{"compound": "PuGeON", "space_group": "Pmmn", "method": "r²SCAN", "volume [Å³ per atom]": 15}
{"compound": "Sr₂Au₂BiAs", "space_group": "P6̄m2", "method": "HSE", "calculated band gap [eV]": 0.0}
{"compound": "ZrMoGe", "space_group": "Pnma", "method": "r²SCAN", "states at the Fermi level [per eV per atom]": 0.40}
{"compound": "CsLiNd₂S₄", "space_group": "Cmcm", "method": "r²SCAN+rVV10", "distance to the next valence band [eV]": 0.00}
{"compound": "Y2NiAg", "space_group": "Amm2", "method": "r²SCAN", "interband ε2 (0.5 eV)": 53, "interband ε2 (0.75 eV)": 57, "interband ε2 (1 eV)": 33, "interband ε2 (1.25 eV)": 26, "interband ε2 (1.5 eV)": 20, "interband ε2 (2 eV)": 17}
{"compound": "Co₂TaSe₃", "space_group": "P2₁/m", "method": "r²SCAN+rVV10", "largest spin moment within a sphere [μB]": 1.78}
{"compound": "Ge₃(BF₄)F₅", "space_group": "P2₁/c", "method": "r²SCAN+rVV10", "mean Bader charge (Ge) [e]": 1.58, "mean Bader charge (B) [e]": 2.52, "mean Bader charge (F) [e]": -0.81}
{"compound": "C6H4O2NI", "space_group": "P21", "method": "r²SCAN+rVV10", "mean Bader basin volume (C) [Å³]": 10.8, "mean Bader basin volume (H) [Å³]": 6.0, "mean Bader basin volume (O) [Å³]": 15.4, "mean Bader basin volume (N) [Å³]": 6.6, "mean Bader basin volume (I) [Å³]": 45.8}